DFT results

| crystal | symmetry | system | method | result |
|---|---|---|---|---|
| AlAsO₄ | I4̄, no. 82 | - | GGA-PBEsol | Voigt–Reuss–Hill shear modulus 17.66 GPa; E_VRH 41.64 GPa; elastic constant C11 55.02 GPa; elastic constant C12 -11.48 GPa; elastic constant C13 16.68 GPa |
| GaAgCs₂Cl₆ | P4/mmm, no. 123 | at 4 GPa | GGA-PBEsol | mean density of states in a window of roughly ±0.2 eV centred on EF 0.102 states/eV per atom |
| VAlSe₄ | I4̄, no. 82 | (001) in-plane biaxial strain of +2.4% | GGA-PBEsol | lattice parameter a 5.584 Å; unit-cell parameter c 9.949 Å; density 4.215 g/cm³; average nearest-neighbor distance ⟨dNN⟩ 2.304 Å; minimum first-shell coordination distance d_min of Se 2.282 Å; largest Se–ligand distance in the first coordination shell 2.413 Å |
| TaScO₄ | Cmc2₁, no. 36 | +2.4% uniaxial deformation along [100] | GGA-PBE | strain energy 3.767 meV/atom; uniaxial tensile stress (negative in compression) 4.212 GPa |